Simulation summary

Task: estimate the G0W0@ωB97X-D3(BJ)//ωB97X-D3(BJ) result for gaseous VO2Br (name: bromodioxovanadium) (remark: not checked against measurements).
Answer: binding energy of occupied level 1, counted from the highest, with levels of like energy grouped 11.2 eV, binding energy of occupied level 2, counted from the highest, with levels of like energy grouped 11.4 eV, binding energy of occupied level 3, counted from the highest, with levels of like energy grouped 12.0 eV, binding energy of occupied level 4, counted from the highest, with levels of like energy grouped 12.3 eV, binding energy of occupied level 5, counted from the highest, with levels of like energy grouped 13.4 eV and binding energy of occupied level 6, counted from the highest, with levels of like energy grouped 13.7 eV

Task: estimate the rev-vdW-DF2 result for BCl3 on bare WC(0001) (W termination) (molecularly adsorbed at 1.14 per nm²) (remark: at best metastable, as a reacted form is lower in r2SCAN+rVV10).
Answer: closest bonding distance of adsorbate Cl to surface W 2.56 angstrom

Q: What does PBEsol ΔSCF on r2SCAN+rVV10 geometries give for an O atom (in ClMoO2; bonded to Mo, and to Zr of the surface; O-Mo 1.78 Å, O-surface Zr 2.14 Å) of reacted MoO2Cl2 (split into ClMoO2 (on O and Zr) and Cl (on Zr)) on bare monoclinic ZrO2(001) (coverage 0.93 per nm²) (remark: not checked against measurements; the surface is metastable, as it has a lower form; other products may be lower)?
A: The O 1s binding energy shift relative to O bonded to Mo in gas-phase MoO2Cl2 is -1.67 eV.

Q: What does harmonic transition-state theory on optB88-vdW//rev-vdW-DF2 give for Si2Cl6* → SiCl2SiCl3* + Cl* on Br-precovered, Si-terminated TaSi2(10-12) (6.5 Br/nm²) (1.53 nm² surface supercell) (remark: the same calculation in rev-vdW-DF2 missed its lab check on clean surfaces' barriers; the barrier may be too high, as the path starts above the reactants' lowest state; the layer rearranges into a higher form than its reference, and a lower one may exist; DFT didn't follow the whole path; may be too fast, as any rise to the separated fragments isn't counted)?
A: The decadic logarithm of the forward rate coefficient in s⁻¹ at 200 °C is -12.0, the decadic logarithm of the forward rate coefficient in s⁻¹ at 300 °C is -7.8, the decadic logarithm of the forward rate coefficient in s⁻¹ at 400 °C is -4.9 and the log10 of the reactive sticking coefficient at 300 °C, neglecting site blocking by the layer is -19.7.

Task: estimate the result of a mean-field microkinetic model on r2SCAN+rVV10//rev-vdW-DF2 (worse than guessing on published processes) for thermal ALD of Ru on Ru(10-15) using Ru(cymene)(chd) followed by O2 and then H2 (doses: 10 Pa for 2 s then 100 Pa for 10 s then 100 Pa for 10 s, with 5 s purges, chd: 1,3-cyclohexadiene, cymene: p-cymene) (remark: this model missed its lab check; every site acts as a step edge in the model; the precursor already loosens a ligand as it lands; the model has no sink for the precursor's carbon, so any that stays limits growth; the window has gaps).
Answer: lowest deposition temperature within the ALD window, scanned from 50 to 400 °C 175 °C

Q: What does HSE06 on r2SCAN geometries give for a Zn atom (bonded to 4 O; 3.27 Å from the defect) at an O vacancy (charge +2; the missing O was bonded to 2 Ga and 1 Zn; nearest metals Zn at 2.4 Å, Ga at 2.5 Å, Ga at 2.8 Å, Ga at 2.9 Å and Zn at 3.3 Å) in amorphous Ga-Zn oxide (Ga:Zn = 2:1) (remark: such values missed their lab check; a learned potential made the glass)?
A: The nuclear quadrupole coupling constant C_Q of ⁶⁷Zn is 22.6 MHz.

Q: What does r²SCAN give for a Ga atom (bonded to 4 O; 2.99 Å from the defect) at an O vacancy holding one H (charge +1; as H on metal; the missing O was bonded to 2 In, 1 Ga and 1 Zn; nearest metals Ga at 1.7 Å, In at 2.2 Å, In at 2.3 Å, Zn at 2.7 Å and Ga at 3.2 Å) in In-Ga-Zn oxide (amorphous, 3:1:1 metal atomic ratio) (remark: not checked against measurements; a learned potential made the glass; includes a lasting rearrangement of the glass; without the cell's charged background, about 0.2 eV higher per unit of positive charge; with the core hole its sign may differ)?
A: The Ga 1s BE shift (initial state only) vs. mean Ga BE of the defect-free film is 0.14 eV and the Ga 1s binding energy shift in the initial-state approximation, relative to the same atom without the defect is -0.05 eV.

Task: estimate the r2SCAN molecular dynamics result for the recoil ejection of Ge from the surface of bare rutile GeO2(110) (kick along the outward normal to the Ge atom, which has 5 Ge-O bonds to the surface and lies 1.48 Å below the highest atom, 1.07 nm² cell at 0 K, one trajectory after a recoil of 15.68 eV).
Answer: outward z-displacement of Ge at time 8.43 fs 0.53 angstrom, outward z-displacement of Ge at time 17.68 fs 1.07 angstrom, outward z-displacement of Ge at time 25.95 fs 1.51 angstrom, outward z-displacement of Ge at time 36.53 fs 2.05 angstrom, outward z-displacement of Ge at time 48.42 fs 2.58 angstrom and outward z-displacement of Ge at time 60.22 fs 3.03 angstrom

Task: estimate the r2SCAN+rVV10 result for the reaction NH3 → NH2* + H* (dissociative adsorption) on clean monoclinic HfO2 (-111) surface (1.31 nm² surface cell).
Answer: E_HOMO − E_vac of the slab before the reaction step -6.86 eV, E_LUMO of the slab vs. vacuum (before the step) -2.34 eV and change in the supercell dipole moment along the outward surface normal from the pre-reaction surface to the TS 0.15 e Å

Q: What does ωB97X-D3(BJ) give for the protolytic elimination of HCl from SiH2Cl2 + HBr to form SiH2BrCl in the gas phase?
A: The activation entropy at 298 K and 1 bar relative to the separated reactants on the singlet surface is -135.3 J/(mol K) and the ΔZPVE from the separated reactants to the singlet TS is 1.8 kJ mol⁻¹.

Q: What does rev-vdW-DF2 give for atomic H adsorbed on Al/Ru-terminated RuAl(110)?
A: The net adsorbate charge (Bader partitioning of the electron density) is -0.38 e, the change in work function due to adsorption of one adsorbate per 1.01 nm² is 0.01 eV and the highest harmonic wavenumber of the adsorbate is 1154 1/cm.

Q: What does B3LYP-D4/C-PCM with no outer waters give for aqueous [Ni(NH3)3(H2O)3]³⁺ (octahedral, doublet)?
A: The shortest Ni–ammonia bond is 1.931 angstrom, the longest Ni–N(ammonia) bond length is 1.936 angstrom, the d_min(Ni–OH2) is 1.983 angstrom and the d_max(Ni–OH2) is 2.148 angstrom.